First-principles data

When a Si vacancy near the interface of SiO2 on 4H-SiC(1-100) (5.6 Å into the 4H-SiC from interface 2, at a site bonded to 4 C) is calculated with TASK (remark: one site in one model; shallow levels aren't counted; the defect moves or rebonds away from this site), the stable charge with the Fermi level at the VBM of 4H-SiC is 2 e and the stable charge with the Fermi level at the CBM of 4H-SiC is -3 e.